Calculated properties

With r²SCAN, we obtain for Nd7ThB48 in Pm-3m, cubic a lowest intraband plasma frequency over all polarization directions of 5.26 eV, an ωp (maximum over directions) of 5.26 eV, a plasma energy along the a direction of 5.26 eV, an unscreened plasma frequency along b of 5.26 eV, an ωp,c of 5.26 eV and a Fermi velocity (RMS average) of 9.60 10⁵ m/s.

Calculations on ordered ZnGa0.5Al1.5 in Cmcm, orthorhombic with r²SCAN yield a lowest intraband plasma frequency over all polarization directions of 7.77 eV, an ωp (maximum over directions) of 9.04 eV, a Fermi velocity (RMS average) of 12.10 10⁵ m/s, a resistivity–MFP product of 9.2 10⁻¹⁶ Ω m², a ρλ along the best axis of 8.6 10⁻¹⁶ Ω m² and a ρλ figure of merit along the least favorable axis of 9.7 10⁻¹⁶ Ω m².

Calculations on Cu11CoIn4S16 in P-4m2, tetragonal with r2SCAN+rVV10 yield a lowest intraband plasma frequency over all polarization directions of 2.64 eV, an ωp (maximum over directions) of 2.67 eV, a plasma energy along the a direction of 2.64 eV, an unscreened plasma frequency along b of 2.64 eV, an ωp,c of 2.67 eV and a Fermi velocity (RMS average) of 2.83 10⁵ m/s.

Calculations on HfBeSi in Pmmm, orthorhombic with r²SCAN yield a lowest intraband plasma frequency over all polarization directions of 2.60 eV, an ωp (maximum over directions) of 2.95 eV, a plasma energy along the a direction of 2.81 eV, an unscreened plasma frequency along b of 2.60 eV, an ωp,c of 2.95 eV and a Fermi velocity (RMS average) of 6.13 10⁵ m/s.